Calculated properties

| Formula | Space group | System | Theory | Calculated largest spacing between adjacent energy levels near the Fermi level [eV] | Calculated highest occupied to lowest unoccupied eigenvalue gap [eV] | Total spin moment ms of the cell [μ_B] |
|---|---|---|---|---|---|---|
| KH4F5 | I41/a | Se substituting for F (3-fold site), 1 in 20 | HSE06 | 3.637 | 2.000 | 1 |